Calculated properties

[hybrid DFT (HSE06)] P in place of Si at the interface of TiC(111) on 4H-SiC(0001), 3.05×10¹⁴ per cm² (remark: the cell has a built-in field; a lone dopant may differ; an idealized interface; the same calculation in r2SCAN failed its lab check on Si and Ge): electron SBH = 0.88 eV, hole Schottky barrier height = 2.26 eV
[r2SCAN+rVV10 with dielectric-dependent hybrid r2SCAN band edges] I-42d MgGeAs2(110)/I-42d CdSiAs2(110) interface, coincidence cell 2 (remark: this method missed its lab check): valence band offset Ev(MgGeAs2) − Ev(CdSiAs2) = -0.09 eV, conduction band offset Ec(MgGeAs2) − Ec(CdSiAs2) = 0.06 eV
[r2SCAN+rVV10] Im-3m Ta(100) on R-3m TlBiTe2(10-14): shortest distance across the interface = 2.82 angstrom, interface dipole = 0.06 eV
[HSE06 with spin–orbit coupling] AlP/GaAsP (P content 68.75%) interface grown on AlP(001): conduction band offset Ec(GaAs0.3125P0.6875) − Ec(AlP) = 0.602 eV, valence band offset Ev(AlP) − Ev(GaAs0.3125P0.6875) = -0.855 eV, theoretical Eg(AlP) = 2.250 eV, theoretical Eg(GaAs0.3125P0.6875) = 1.997 eV
[r2SCAN+rVV10] P4/nmm ZrSiSe(001) on P63/mmc K3Sb(0001) (remark: this method failed a lab check: work of separation): ideal work of separation = 0.53 J/m2
[r2SCAN+rVV10] Pnma LaYO3(001) on F-43m HoNiSb(110): ideal work of separation = 2.05 J/m2, shortest distance across the interface = 1.95 angstrom, interface dipole = -2.21 eV
[r2SCAN+rVV10] Fd-3m LiGa(111) on Fm-3m Co2MnSi(111): ideal work of separation = 3.11 J/m2, shortest distance across the interface = 2.32 angstrom, contact potential Vc = -0.71 eV
[r2SCAN with HSE06 band edges] crystalline Ru3W/a-Al2O3, with 2 interfacial O atoms per nm² (remark: a learned potential made the glass; doubtful): p-type barrier height = 3.846 eV
[HSE06 with spin–orbit coupling] Ge/ZnCdS (Zn content 68.75%) interface grown on Ge(110) (remark: this method failed a lab check: barrier for electrons): conduction band offset Ec(Zn0.6875Cd0.3125S) − Ec(Ge) = -0.134 eV
[r2SCAN+rVV10] C2/c SrSiO3(10-1) on R-3m Bi2Se3(0001): ideal work of separation = 0.39 J/m2, shortest distance across the interface = 2.20 angstrom, interface dipole = -0.42 eV
[DFT (r2SCAN)] type-A NiSi2 contact on Si(111), NiSi2(111)∥Si(111), with Se dopant atoms on interfacial Si sites, sheet concentration of 1.95×10¹⁴ atoms/cm² (remark: a lone dopant may differ; an idealized interface; this method failed its lab check): energy of segregation from the silicon interior to the interface = -0.95 eV, segregation energy from bulk NiSi2 = -1.21 eV, energy to move the dopant from the silicon interior to the NiSi2 interior = 0.25 eV, ΔΦBn (doped − undoped) = -0.29 eV
[r2SCAN+rVV10 with HSE06 band edges] Pm-3m TmIn3(100) on Aea2 Si2CN4(100) (remark: this method failed a lab check: a barrier's change between two metals on one substrate; 4f levels left out): n-type barrier height = 2.72 eV, p-type barrier height = 3.05 eV
[r2SCAN+rVV10 with HSE06 band edges] P63/mmc NiSb(10-11)/C2/c SrGa4O7(110) interface (remark: this method failed a lab check: a barrier's change between two metals on one substrate): n-type barrier height = 0.91 eV, p-type barrier height = 3.47 eV
[DFT (r2SCAN)] B in place of Al or Ga at the interface of AlN on GaN(0001), 2.85×10¹⁴ per cm²: relative energy (Ga site in bulk-like GaN vs. main interface site) = 0.00 eV, ΔE vs. main interface site (replacing Ga, GaN atomic layer 5) = 0.00 eV, relative energy ΔE at the substitutional Ga site in the third atomic layer of GaN (main interface site taken as zero) = 0.00 eV, energy difference ΔE for Ga-site substitution in the first GaN atomic layer, measured from the main interface site = 0.00 eV, energy change on moving the impurity from the main interface site to the Al site in the second atomic layer of AlN = 0.12 eV, relative energy (Al site in bulk-like AlN vs. main interface site) = 0.14 eV
[r2SCAN with HSE06 band edges] film of ZrSi2 on CdS(0001) (remark: this method failed a lab check: a barrier's change between two contacts on one III–V crystal; this method failed a lab check: a barrier's change between two nitrides or other such compounds on Si or Ge): n-type barrier height = -0.16 eV, p-type barrier height = 2.32 eV
[DFT (r2SCAN)] In occupying the Si site at the SiO2/Si(111) boundary, graded model, sheet concentration of 1.95×10¹⁴ atoms/cm² (remark: energies inside the insulator are largely the cost of charging the slab; an idealized interface; this method failed its lab check): E(Si site, interior of Si) − E(main interface site) = 0.09 eV, energy for Si-site substitution in the sixth atomic plane of Si with respect to the main interfacial site = 0.09 eV, energy at the substitutional site in the third Si atomic layer relative to the main interface site = 0.00 eV, energy on the substitutional site in the first atomic layer of Si relative to the main interface site = 0.41 eV, energy for Si-site substitution in the second atomic layer of Si with respect to the main interfacial site = 0.23 eV, relative energy (Si site in bulk-like SiO2 vs. main interface site) = 5.42 eV